{"formula": "TiW₆", "sg": "R3̄m", "xc": "DFT (LDA)", "electronic DOS in a window of about ±0.2 eV centered on the Fermi energy [states/eV per atom]": 0.410}
{"formula": "Zr₃NiO", "sg": "Cmcm", "case": "biaxially strained by +1% in the (001) plane", "xc": "DFT-r2SCAN", "electronic DOS in a window of about ±0.2 eV centered on the Fermi energy [states/eV per atom]": 0.682, "energy difference ΔE with respect to the unstrained lattice [meV atom⁻¹]": 3.038, "average in-plane stress (σ_xx + σ_yy)/2 (tensile > 0) [GPa]": 3.006}
{"formula": "W₂IrNi", "sg": "P4/mmm", "xc": "AM05", "electronic DOS in a window of about ±0.2 eV centered on the Fermi energy [states/eV per atom]": 0.592, "mean Fermi velocity ⟨v_F⟩ [10⁵ m/s]": 4.524}
{"formula": "2H-NbS₂", "xc": "DFT (LDA)", "electronic DOS in a window of about ±0.2 eV centered on the Fermi energy [states/eV per atom]": 0.913}
{"formula": "ordered GaAsS₀.₅Te₂.₅", "sg": "R3m", "xc": "r²SCAN+rVV10", "electronic DOS in a window of about ±0.2 eV centered on the Fermi energy [states/eV per atom]": 0.189}
{"formula": "Pt₃Cu", "sg": "P4/mmm", "case": "in the Au₃Cu lattice", "xc": "DFT-r2SCAN", "electronic DOS in a window of about ±0.2 eV centered on the Fermi energy [states/eV per atom]": 1.597, "mean Fermi velocity ⟨v_F⟩ [10⁵ m/s]": 2.827, "orientationally averaged unscreened plasma frequency [eV]": 6.107, "intraband plasma frequency ω_p (E ∥ ab) [eV]": 6.333, "free-carrier plasma energy in the c direction [eV]": 5.628, "direction-averaged resistivity scaling figure of merit (ρ_0λ) [10⁻¹⁶ Ω m²]": 6.081}
{"formula": "Mn₂Fe₇", "sg": "P3̄1m", "xc": "TM", "remark": "not the ground state; doubtful", "electronic DOS in a window of about ±0.2 eV centered on the Fermi energy [states/eV per atom]": 1.650}
{"formula": "AgCu₂Sn₂", "sg": "P6̄m2", "case": "in the PdCu₂Sn₂ lattice", "xc": "DFT-r2SCAN", "electronic DOS in a window of about ±0.2 eV centered on the Fermi energy [states/eV per atom]": 0.349, "orientationally averaged unscreened plasma frequency [eV]": 6.798, "intraband plasma frequency ω_p (E ∥ ab) [eV]": 7.124, "free-carrier plasma energy in the c direction [eV]": 6.096, "direction-averaged resistivity scaling figure of merit (ρ_0λ) [10⁻¹⁶ Ω m²]": 10.69, "basal-plane resistivity scaling figure of merit (ρ_0λ) [10⁻¹⁶ Ω m²]": 10.14}